Simulation summary

HSE06 hybrid DFT gives a Mn dopant on a Ga site in zinc-blende GaP (F-43m) (charge 0, spin 2, about C3v symmetry, nucleus: P with 4 Ga at 2.36 Å, 5.98 Å from the atom with the most spin, mean of 3 alike) (remark: the isotropic part lacks core polarization) a ³¹P HFC Axx (principal value of smallest magnitude) of 3.06 MHz, a ³¹P hyperfine parameter Ayy (principal value of intermediate magnitude) of 3.12 MHz and a largest-magnitude eigenvalue of A(³¹P) of -5.15 MHz.